[HSE06 on r²SCAN geometries] amorphous Ga2O3, O atom (bonded to 3 Ga; 3.91 Å from the defect) at interstitial H (charge -1; as a hydroxyl; nearest metals Ga at 2.4 Å, Ga at 2.5 Å, Ga at 2.8 Å, Ga at 3.0 Å and Ga at 3.0 Å) (remark: such values missed their lab check; a learned potential made the glass; metals trap two of the electrons; includes a lasting rearrangement of the glass): quadrupole coupling C_Q of ¹⁷O = 6.26 MHz
[HSE] Ge dangling bond back-bonded to two Ge and one O near the GeO2/Ge(001) interface, 0.9 Å into the Ge from interface 1, total charge 0, reaction: among the atoms of Ge-Cl + H2O, a step that breaks Ge-Cl and O-H and forms Ge-O, Ge-Cl, Ge-O and O-H (remark: one path at one site in one model; a more direct path may be much lower; may include a change elsewhere in the stack; not checked against measurements): forward barrier = 0.73 eV, reverse barrier = 0.84 eV